Computed values

With GLLB-SC, we obtain for Cu2O (space group Pn-3m) a calculated min. direct gap of 0.994 eV. Experimentally, it has a band gap of 2.0 eV (0 K).
Calculations on ordered In0.5Al0.5P (space group P-4m2, no. 115) (ε_biax = -1% in the (001) plane) with GW (G0W0 from PBE) yield a calculated VBM–CBM gap of 2.2 eV. In experiments on In0.5Al0.5P (alloy, F-43m), the smallest direct gap is 2.61 eV (film, 6e+17 carriers per cm³, p-type cladding layer in laser structure, photoreflectance).